Computed values

the reaction NiCp2(g) → Ni(s) + 5/3 C6H6(g) by ωB97M-V with measured sublimation enthalpies (remark: this method missed its lab check) → reaction enthalpy at 298 K -2.12 eV
reaction Ti(N(CH3)2)3Cp(g) + 2 SiH3Cl(g) → TiSi2(s) + CpH(g) + 3 CH3NCH2(g) + 3 H2(g) + 2 HCl(g) by ωB97M-V with measured sublimation enthalpies and rev-vdW-DF2's formation energy of the solid (remark: this method missed its lab check) → reaction enthalpy at 298 K 4.35 eV
reaction Co(tmeda)Cl2(g) + 2/3 Al(CH3)3(g) → Co(s) + 2/3 AlCl3(g) + CH3N(CH3)CHCHN(CH3)CH3(g) + 2 CH4(g), tmeda: tetramethylethylenediamine by ωB97M-V with measured sublimation enthalpies (remark: this method missed its lab check) → reaction enthalpy at 298 K -0.84 eV
deposition of solid W from gaseous WCl6 and CH3CH2OH by WCl6 + 3 CH3CH2OH → W + 3 CH3CHO + 6 HCl, with all other species gaseous by ωB97M(2) with measured sublimation enthalpies (remark: the same calculation in ωB97M-V missed its lab check) → reaction enthalpy at 298 K 2.48 eV